formula  case  method  result
the gas-phase reaction Zr(OMe)4 + H2S → Zr(OMe)3(SH) + MeOH  -  PBE0-D3(BJ)  modulus of the imaginary harmonic frequency of the transition structure 779 cm^-1; length of the S-H bond being cleaved at the first-order saddle point 1.562 Å; length of the Zr-O bond being cleaved at the first-order saddle point 2.095 Å; O-H distance of the forming bond at the TS 1.287 Å; Zr-S distance of the forming bond at the TS 2.913 Å
gas-phase reaction Zr(vinyl)(NMe2)3 → ZrH(NMe2)3 + C2H2  -  PBE0-D3(BJ)  modulus of the imaginary harmonic frequency of the transition structure 338 cm^-1; length of the C-H bond being cleaved at the first-order saddle point 1.906 Å; length of the Zr-C bond being cleaved at the first-order saddle point 2.540 Å; Zr-H distance of the forming bond at the TS 1.896 Å
gas-phase reaction SiH3(NHMe) → SiH2 + MeNH2  -  PBE0-D3(BJ)  modulus of the imaginary harmonic frequency of the transition structure 1555 cm^-1; length of the Si-H bond being cleaved at the first-order saddle point 1.621 Å; length of the Si-N bond being cleaved at the first-order saddle point 1.867 Å; N-H distance of the forming bond at the TS 1.378 Å
the gas-phase reaction CoHF → Co + HF  -  PBE0-D3(BJ)  modulus of the imaginary harmonic frequency of the transition structure 1144 cm^-1; length of the Co-H bond being cleaved at the first-order saddle point 1.582 Å; length of the Co-F bond being cleaved at the first-order saddle point 1.918 Å; F-H distance of the forming bond at the TS 1.331 Å
the gas-phase reaction MoO(OiPr)4 → MoO(OH)(OiPr)3 + propene  -  PBE0-D3(BJ)  modulus of the imaginary harmonic frequency of the transition structure 901 cm^-1; length of the C-H bond being cleaved at the first-order saddle point 1.208 Å; length of the O-C bond being cleaved at the first-order saddle point 2.348 Å; O-H distance of the forming bond at the TS 1.570 Å
the gas-phase reaction Al(Me-amd)(CH3)2 → Al(CH3NC(CH2)NCH3)(CH3) + CH4  Me-amd: N,N'-dimethylacetamidinate  PBE0-D3(BJ)  magnitude of the imaginary vibrational wavenumber at the saddle point 1320 cm^-1; transition-state C–H bond length for the bond being broken 1.546 Å; transition-state Al–C bond length for the bond being broken 2.241 Å; length of the forming C-H bond in the transition state 1.392 Å
gas-phase reaction MoO2F2 + H2 → MoO2HF + HF  -  PBE0-D3(BJ)  modulus of the imaginary harmonic frequency of the transition structure 816 cm^-1; breaking H-H bond length in the transition state 1.070 Å; length of the Mo-F bond being cleaved at the first-order saddle point 2.133 Å; F-H distance of the forming bond at the TS 1.115 Å; Mo-H distance of the forming bond at the TS 1.904 Å
gas-phase reaction ScEt3 + NH3 → ScEt2(NH2) + C2H6  -  PBE0-D3(BJ)  modulus of the imaginary harmonic frequency of the transition structure 1310 cm^-1; length of the N-H bond being cleaved at the first-order saddle point 1.311 Å; length of the Sc-C bond being cleaved at the first-order saddle point 2.369 Å; C-H distance of the forming bond at the TS 1.472 Å; Sc-N distance of the forming bond at the TS 2.135 Å